DFT results

formula; space group; method; real permittivity ε′ at 633 nm; imaginary relative permittivity (2nk) at 633 nm
trigonal AgSb4Te7; P-3m1; r2SCAN+rVV10; 12; 48
tetragonal Sr2LaMg; P4mm; r2SCAN meta-GGA; -7.0; 11